| Crystal | Symmetry | System | Functional | Remark | Result |
|---|---|---|---|---|---|
| polar orthorhombic (Pca21) Hf0.5Zr0.5O2 with Ca on 3.12% of the cation sites and compensating vacancies on 1.56% of the O sites | - | clamped to the polar phase's (001) plane at 0% biaxial strain, in its own lowest orientation, one quasi-random Zr16Hf15CaO63 cell | r2SCAN+rVV10 | - | effective coordination number of O 3.4; mean bond length of O 2.137 Å |
| wurtzite Al₀.₇₅Sc₀.₂₅N in which Zn replaces 8.33% of the cations and O replaces 8.33% of the anions | - | fully relaxed, single Al₃₂Sc₁₂Zn₄N₄₄O₄ SQS | r2SCAN+rVV10 | - | volume per cation site 22.62 Å³; c/a ratio 1.554; mean internal parameter u 0.3912 |
| diamond cubic elemental silicon | Fd3̄m, no. 227 | interstitial Ti (Tiᵢ), q = +1, S = 3/2, without phonon–carrier scattering, n_def = 1×10²⁰ cm⁻³ | HSE06 (partly with r2SCAN force constants) + T-matrix and Boltzmann transport | the same calculation in r2SCAN missed its lab check on dopants that give free carriers; leaves out scattering by the defect's spin or reorientation | lattice thermal conductivity at 300 K (free paths limited by boundaries to 20 nm) 13.4 W/(m K); lattice thermal conductivity at 300 K (free paths limited by boundaries to 100 nm) 27.1 W/(m K); lattice thermal conductivity at 300 K (free paths limited by boundaries to 1000 nm) 49.0 W/(m K) |
| the gas-phase dissociative ionization e⁻ + GeBrI2 → GeI2⁺ + Br + 2 e⁻ | - | - | r2SCAN-D4//ωB97X-D3(BJ) | not checked against measurements | thermochemical threshold energy at 0 K 10.68 eV |
| α-AlF3(01-12) at its fivefold site | - | reaction Al* + F* + Zn(C2H5)2(g) → Al(C2H5)* + ZnF(C2H5)(g) at a top Al atom (originally bonded to 5 F), 1.92 nm² cell | r2SCAN+rVV10 | not checked against measurements; a state may be metastable | reaction energy of the ligand's uptake 1.30 eV |
| cubic gallium(III) antimonide | - | C dopant on a Ga site (C_Ga) | DD-RSH-CAM | a lower state may be missing; this method missed its lab check | highest stable charge 1 e |
| Al3 Ni2 | P3̄m1, no. 164 | interstitial Si (Siᵢ) | PBEsol + defect scattering theory | not checked against measurements | residual resistivity in the dilute limit (averaged over directions) 10.0 μΩ cm per at.% |
| Ru(0001) with one hcp-bound O atom per four top-layer Ru atoms (2×2 periodicity) | - | C atom (bonded to 2 O) of intact adsorbed CO2, coverage = 0.99/nm2 | RPBE ΔSCF on r2SCAN+rVV10 geometries | not checked against measurements | core-level C 1s binding-energy shift (relative to C bonded to 2 O in gaseous CO2, after adding the adsorbate-free surface's work function) -3.20 eV |